Formula & Space group & Functional & Compression modulus [GPa] \\
\hline
Li2O6SbTa & R3 & CHGNet 0.3.0+D3(BJ) (machine-learned potential) & 67 \\